Within r2SCAN, Al2CTe [I-42d] (remark: without LO-TO splitting) is found to have a highest optical phonon frequency at Γ of 713 cm^-1.

In2Se3 [Imm2] was studied in r²SCAN+rVV10, where its constant-volume specific heat capacity at 298 K equals 0.256 J g⁻¹ K⁻¹.